Calculated properties

Crystal & Space group & Theory & Result \\
\hline
tetragonal Mn2GeSe4 & I-4, tetragonal & r²SCAN+rVV10 & bulk modulus 39 GPa \\
Y2Ru3Ga4 & Fmmm & DFT-r2SCAN & magnetization M 0.00 μ_B/atom \\
triclinic Hf3MoMn8 & P1, triclinic & DFT-r2SCAN & distance between nearest manganese atoms 2.48 Å; distance between the nearest molybdenum and manganese atoms 2.85 Å; distance between the nearest hafnium and manganese atoms 2.86 Å \\
rhombohedral Sc4Ru2CuZn & R-3m, rhombohedral & DFT-r2SCAN & absorptive part of the interband relative permittivity at 3 eV 11; absorptive part of the interband relative permittivity at 5 eV 8.4 \\